Simulation summary

- AlN, Zn_Al, overall spin moment 1 μB when the defect charge is 0, 0 μB when it is -1: DD-r2SCAN (remark: such barriers missed their lab check, and real ones can be far lower) non-radiative hole-capture barrier by Marcus theory, starting from charge state -1 0.12 eV
- β-Si3N4 (P63/m), Mg on Si's site, net spin 1 μB at charge -1 and 0 μB at charge -2: DD-r2SCAN (remark: such barriers missed their lab check, and real ones can be far lower) non-radiative hole-capture barrier by Marcus theory, starting from charge state -2 0.29 eV
- α-quartz O2Si (P3221), Sn_Si-V_O, overall spin moment 1 μB when the defect charge is +1, 0 μB when it is 0: r2SCAN meta-GGA (remark: one charge is never the lowest (negative U); one vibration describes it poorly; from an extrapolated curve; such barriers missed their lab check, and real ones can be far lower) non-radiative electron-capture barrier by Marcus theory, starting from charge state +1 1.56 eV, classical barrier to hole trapping by the defect in charge state 0, from configuration-coordinate curves 0.22 eV, non-radiative hole-capture barrier by Marcus theory, starting from charge state 0 0.12 eV
- Si, Pt_Si, overall spin moment 0 μB when the defect charge is 0, 1 μB when it is -1: r2SCAN meta-GGA (remark: the spin is unsure; other motions may carry the capture; the carrier changes its orbital on the way; such barriers missed their lab check, and real ones can be far lower) non-radiative hole-capture barrier by Marcus theory, starting from charge state -1 0.72 eV
- m-HfO2, Ta_Hf, overall spin moment 1 μB when the defect charge is 0, 2 μB when it is -1: r2SCAN meta-GGA (remark: from an extrapolated curve; such barriers missed their lab check, and real ones can be far lower) non-radiative electron-capture barrier by Marcus theory, starting from charge state 0 0.07 eV
- zinc-blende Si0.5Ge0.5 (F-43m), C_Si-V_Si, atomically ordered alloy, net magnetization 0 μB/cell (q = 0), 1 μB/cell (q = -1): DD-r2SCAN (remark: the same atoms are lower as another defect; the spin is unsure; a lower electronic state was found; the carrier moves to other atoms on the way, and a lower barrier may exist; such barriers missed their lab check, and real ones can be far lower) non-radiative electron-capture barrier by Marcus theory, starting from charge state 0 0.43 eV
- monoclinic O2Zr (P21/c), V_Zr, spin magnetic moments of 0 and 1 μB in charge states -2 and -3, respectively, metastable in charge state -3: r2SCAN meta-GGA (remark: one charge is never the lowest (negative U); one vibration describes it poorly; from an extrapolated curve; such barriers missed their lab check, and real ones can be far lower) non-radiative electron-capture barrier by Marcus theory, starting from charge state -2 0.02 eV
- GaN, V_Ga-V_N, overall spin moment 2 μB when the defect charge is +2, 1 μB when it is +1: r2SCAN meta-GGA (remark: such barriers missed their lab check, and real ones can be far lower) non-radiative electron-capture barrier by Marcus theory, starting from charge state +2 1.82 eV, classical barrier to hole trapping by the defect in charge state +1, from configuration-coordinate curves 0.00 eV, non-radiative hole-capture barrier by Marcus theory, starting from charge state +1 0.00 eV
- 4H-CSi (P63mc), Ca_Si, at a cubic (k) Si lattice site, total spin moment 1 μB in the +1 charge state and 2 μB in the 0 charge state: DD-r2SCAN (remark: the spin is unsure; may be a broken-symmetry spin state; such barriers missed their lab check, and real ones can be far lower) non-radiative hole-capture barrier by Marcus theory, starting from charge state 0 0.10 eV
- β-Ga2O3 (C2/m), Te on O's site, on the O site with 3 Ga neighbours at a mean 1.91 Å, net spin 0 μB at charge +4 and 1 μB at charge +3: HISS (remark: the same atoms are lower as another defect; a lower electronic state was found; one charge is never the lowest (negative U); one vibration describes it poorly; an unsure charge correction; the host also self-traps holes; from an extrapolated curve; such barriers missed their lab check, and real ones can be far lower) non-radiative hole-capture barrier by Marcus theory, starting from charge state +3 0.02 eV
- alpha-Al2O3, Ca_Al, overall spin moment 3 μB when the defect charge is +2, 2 μB when it is +1: r2SCAN meta-GGA (remark: the spin is unsure; one charge would lose its carrier to a band; from an extrapolated curve; such barriers missed their lab check, and real ones can be far lower) non-radiative hole-capture barrier by Marcus theory, starting from charge state +1 0.30 eV